Calculations on Mn2Fe3NiB3 (Fmmm, #69) with r²SCAN yield a bulk modulus of 200 GPa. With r²SCAN+rVV10, we obtain for InSnSiN3 (P63) a volume of 15.9 Å³/atom. Calculations on Re4OsC (Pmm2) (compare: mixture) with RPBE yield a volume in RPBE of 13.35 Å³ per atom and a formation energy in RPBE of -0.027 eV per atom. With HSE06+D3, we obtain for GeSb2Se5 (P21/m) a volume of 26.4 Å³/atom.